With RPBE, we obtain for tetragonal Mn5B3 (001) (space group I4/mcm) an adsorption energy of O by RPBE of -0.94 eV, an adsorption energy of CO by RPBE of -1.72 eV and an adsorption energy of O less that of CO by RPBE of 0.78 eV.

Calculations on GdV2O4 (space group Pnma) with HSE06 yield a calculated band gap of 0.73 eV.

Calculations on trigonal HfZr2N3 (space group P-3m1) with r²SCAN+rVV10 yield a volume of 11.8 Å³/atom.

With r²SCAN+rVV10, we obtain for the point defect H_i in orthorhombic Nd3SbTe2 (space group Immm) (remark: 4f moments left out) a binding energy of one added H atom of -0.19 eV, a volume that one added H atom takes up of 5.9 Å³ and a change of the cell's net moment with one H atom added of 0.00 μB.

With r²SCAN+rVV10, we obtain for monoclinic Li2InAlTe4 (space group C2) a volume of 31.2 Å³/atom.

With r2SCAN, we obtain for hexagonal Zr5Pb3Sn (space group P63/mcm) a density of 9.57 g/cm³, an energy above competing phases of -6 meV/atom, a cohesive energy of 4.92 eV/atom and a states at Fermi level of 0.49 per eV per atom.

Calculations on Ag16Ge7O21(CO3) (space group P1) (no spin) with HSE06 yield a density of 6.25 g/cm³.

With r2SCAN, we obtain for orthorhombic Ba3AlAs3 (100) (space group Cmce) a surface energy of 0.40 J/m2.

Calculations on monoclinic SrAuO2 (110) (space group C2/m) with r2SCAN yield a surface energy of 0.80 J/m2.

With r2SCAN, we obtain for monoclinic NiTeO4 (space group P21/c) a shear modulus of 93 GPa and a Young's modulus of 236 GPa.

In the lab, CdSiAs2 (I-42d) shows a band gap of 1.6 eV. Calculations on chalcopyrite cadmium silicon arsenide with DD-r²SCANH with spin-orbit coupling yield a calculated band gap of 1.46 eV.

Calculations on the (211) surface of Ti5GeSi2 (space group I4/mcm) with r2SCAN yield a surface energy of 2.15 J/m2.